Simulation summary

BaCu2As2 (space group I4/mmm) | r²SCAN | calculated band gap Eg 0.00 eV
Mg2ZnSe2S (space group Cmc21) | HSE | calculated band gap Eg 3.54 eV
AgAl3As2Te2 (space group P-4m2) | HSEsol | calculated band gap Eg 1.46 eV
BaAgSeF (space group P4/nmm) | rev-vdW-DF2 | calculated band gap Eg 1.27 eV